Simulation summary

| Formula | Symmetry | Theory | Result |
|---|---|---|---|
| γ''-NbNi3 | I4/mmm | r2SCAN | interband ε2 (0.5 eV) 3.8; interband ε2 (0.75 eV) 22; interband ε2 (1 eV) 25; interband ε2 (1.25 eV) 31; interband ε2 (1.5 eV) 30; interband ε2 (2 eV) 37 |
| Ta4Nb3Pt | P4/mmm, No. 123 | r2SCAN | interband ε2 (0.5 eV) 77; interband ε2 (0.75 eV) 53; interband ε2 (1 eV) 42; interband ε2 (1.25 eV) 38; interband ε2 (1.5 eV) 34; interband ε2 (2 eV) 26 |
| DyCuPb | P63/mmc, No. 194 | r2SCAN | interband ε2 (3 eV) 13; interband ε2 (5 eV) 9.5 |
| In5Te | Cmmm, No. 65 | r2SCAN | interband ε2 (0.5 eV) 110; interband ε2 (0.75 eV) 100; interband ε2 (1 eV) 95; interband ε2 (1.25 eV) 63; interband ε2 (1.5 eV) 50; interband ε2 (2 eV) 29 |
| ScIrSi | P-62m, No. 189 | r2SCAN | interband ε2 (0.5 eV) 25; interband ε2 (0.75 eV) 23; interband ε2 (1 eV) 18; interband ε2 (1.25 eV) 19; interband ε2 (1.5 eV) 16; interband ε2 (2 eV) 17 |
| Ni2Cu2Zn3 | Cmmm | r2SCAN | interband ε2 (0.5 eV) 57; interband ε2 (0.75 eV) 27; interband ε2 (1 eV) 21; interband ε2 (1.25 eV) 19; interband ε2 (1.5 eV) 20; interband ε2 (2 eV) 15 |
| V2Rh9Cu | P4/mmm, No. 123 | r2SCAN | interband ε2 (0.5 eV) 110; interband ε2 (0.75 eV) 92; interband ε2 (1 eV) 91; interband ε2 (1.25 eV) 82; interband ε2 (1.5 eV) 72; interband ε2 (2 eV) 48 |
| La2NiAgC | P4/mmm, No. 123 | r2SCAN | interband ε2 (0.5 eV) 33; interband ε2 (0.75 eV) 27; interband ε2 (1 eV) 23; interband ε2 (1.25 eV) 20; interband ε2 (1.5 eV) 18; interband ε2 (2 eV) 14 |
| Ba5Pd6Ge6 | Im-3m, No. 229 | r2SCAN | interband ε2 (0.5 eV) 27; interband ε2 (0.75 eV) 9.4; interband ε2 (1 eV) 4.5; interband ε2 (1.25 eV) 3.9; interband ε2 (1.5 eV) 6.1; interband ε2 (2 eV) 13 |
| Zr6Tl2H | Fm-3m, No. 225 | r2SCAN | interband ε2 (3 eV) 11; interband ε2 (5 eV) 6.4 |
| MnGa | I41/amd, No. 141 | r2SCAN | interband ε2 (0.5 eV) 29; interband ε2 (0.75 eV) 25; interband ε2 (1 eV) 27; interband ε2 (1.25 eV) 27; interband ε2 (1.5 eV) 23; interband ε2 (2 eV) 23 |
| CaV2Al20 | Fd-3m, No. 227 | r2SCAN | interband ε2 (3 eV) 22; interband ε2 (5 eV) 6.7 |
| Pd2Au4Bi3 | C2/m, No. 12 | r2SCAN | interband ε2 (3 eV) 15; interband ε2 (5 eV) 6.3 |
| LaZn2AlSi | Imm2 | r2SCAN | interband ε2 (0.5 eV) 86; interband ε2 (0.75 eV) 44; interband ε2 (1 eV) 35; interband ε2 (1.25 eV) 35; interband ε2 (1.5 eV) 27; interband ε2 (2 eV) 21 |
| SrAg8Ga4 | I4/mmm, No. 139 | r2SCAN | interband ε2 (3 eV) 6.8; interband ε2 (5 eV) 4.1 |
| Y6SbP2Te3 | C2/m, No. 12 | r2SCAN+rVV10 | interband ε2 (3 eV) 7.2; interband ε2 (5 eV) 9.8 |
| Pt2Ag5Au5 | C2/m, No. 12 | r2SCAN | interband ε2 (3 eV) 8.6; interband ε2 (5 eV) 4.7 |
| Nb2Se3 | P21/m, No. 11 | r2SCAN | interband ε2 (3 eV) 11; interband ε2 (5 eV) 12 |
| Zr2SnSb2 | P4/mbm, No. 127 | r2SCAN | interband ε2 (3 eV) 19; interband ε2 (5 eV) 11 |
| antiperovskite MgNi3C | - | r2SCAN | interband ε2 (3 eV) 11; interband ε2 (5 eV) 4.7 |
| CuGaAl | P42/mmc, No. 131 | r2SCAN | interband ε2 (0.5 eV) 56; interband ε2 (0.75 eV) 24; interband ε2 (1 eV) 11; interband ε2 (1.25 eV) 8.9; interband ε2 (1.5 eV) 9.5; interband ε2 (2 eV) 20 |
| Ba2Pt4GaSb3 | P-4m2, No. 115 | r2SCAN | interband ε2 (3 eV) 7.5; interband ε2 (5 eV) 7.1 |
| MgIrPdGa | F-43m, No. 216 | r2SCAN | interband ε2 (0.5 eV) 51; interband ε2 (0.75 eV) 37; interband ε2 (1 eV) 29; interband ε2 (1.25 eV) 20; interband ε2 (1.5 eV) 17; interband ε2 (2 eV) 12 |
| YPtGa5 | P4/mmm, No. 123 | r2SCAN | interband ε2 (0.5 eV) 50; interband ε2 (0.75 eV) 32; interband ε2 (1 eV) 22; interband ε2 (1.25 eV) 21; interband ε2 (1.5 eV) 22; interband ε2 (2 eV) 23 |